First-principles data

Formula, Space group, Case, Method, Remark, Result, measured
AlNbO4 (aluminum orthoniobate), "F-43m, no. 216", at 8 gigapascals, r2SCAN meta-GGA, -, unit-cell parameter a 8.083 angstrom; calculated density 2.313 g/cc; average nearest-neighbor distance ⟨d_NN⟩ 1.714 angstrom; minimum first-shell distance around Al 1.696 angstrom; largest Al–ligand distance in the first coordination shell 1.696 angstrom; dilatation ΔV/V -6.751 %, -
CH5NO2, "Pc, no. 7", -, HSE06+D3(BJ), -, computed minimum direct band gap 6.981 eV, -
zirconium nickel silicide (Zr4NiSi), "I422, no. 97", -, DFT (PBEsol), -, average volume per atom 18.2 Å³/atom, -
Ga6InAs5Sb2, "Imm2, no. 44", +2% isotropic strain within the (001) plane, r2SCAN meta-GGA, without LO-TO splitting, highest Γ-point phonon frequency 256 cm^-1, -
YLa intermetallic, "P-3m1, no. 164", -, r²SCAN-L, doubtful, electronic DOS in a window of about ±0.2 eV centered on the Fermi energy 1.958 states/eV per atom; Fermi velocity averaged over the Fermi surface 1.889 10⁵ m/s, -
Cd2GeS4, "I-42m, no. 121", -, r2SCAN meta-GGA, -, formation energy from the elements -0.66 eV per atom, -
cesium iron fluoride (CsFeF6), "R-3m, no. 166", fixed CsOsF6 cell, rSCAN, -, net magnetic moment μ 0.38 μB/atom, -
RbBeBr3, Cmc21, -, evGW@r²SCAN, -, computed energy gap 7.56 eV, -
titanium germanide (Ti2Ge), "P4/nmm, no. 129", -, vdW-DF2, -, electronic DOS in a window of about ±0.2 eV centered on the Fermi energy 1.013 states/eV per atom; structural energy difference relative to the P-62m form 12.04 meV atom⁻¹, -
AlAgZn, P-6m2, -, vdW-DF3-opt2, doubtful, Fermi velocity averaged over the Fermi surface 8.975 10⁵ m/s, -
o-hafnium dioxide, "Pca21, no. 29", -3% isotropic strain within the (001) plane, rMGGAC, -, computed energy gap 5.06 eV, "unstrained HfO2 (monoclinic, P21/c): band gap = 5.8 eV"
MnAlGe (manganese aluminum germanide), "Pnma, no. 62", fixed MnAlSi cell, HSEsol, -, computed minimum direct band gap 2.119 eV, -
strontium tin fluoride (SrSnF6), "R-3, no. 148", -, SG4, -, formation energy from the elements -3.03 eV per atom, -
lutetium nitride (Lu3N2), "P-3m1, no. 164", -, optB88-vdW, -, average volume per atom 16.4 Å³/atom, -
GeAsSe, Pnna, +1.5% biaxial strain in the (001) plane, rVV10, -, "strain-induced change in total energy 2.782 meV atom⁻¹; average in-plane normal stress (+ tensile, − compressive) 1.088 GPa", -
CaAg2P, Cm, -, DFT-LDA, -, electronic DOS in a window of about ±0.2 eV centered on the Fermi energy 0.413 states/eV per atom; Fermi velocity averaged over the Fermi surface 4.585 10⁵ m/s, -